Computed values

## wurtzite aluminum nitride (No. 186), Ge atom occupying an Al lattice site next to a vacancy on the Al sublattice, charge -1, spin 1/2, about Cs symmetry, nucleus: N with 3 Al at 1.79 to 1.80 Å, 3.4 Å from the atom with the most spin, mean of 2 alike
DFT-HSE06 results
a$_{iso}$(¹⁴N): 3.74 MHz
axial part b of the ¹⁴N hyperfine interaction (A∥ = a$_{iso}$ + 2b): 2.00 MHz
N↑ − N↓ in the atom's Voronoi cell: 0.038 electrons
l = 0 projected spin population in the atom's PAW sphere: 0.002 electrons
p contribution to the site's PAW-sphere spin magnetisation: 0.026 electrons